Simulation summary

[r2SCAN+rVV10] CsRbAg2HfTe4 in P2: quadrupole coupling size (Rb) = 5.81 MHz, highest NQR line (Rb) = 3.05 MHz, field gradient Vzz (Hf) = -1.71 ×10²¹ V/m², field gradient's asymmetry (Hf) = 0.14, quadrupole coupling size (Hf) = 139 MHz, highest NQR line (Hf) = 29.8 MHz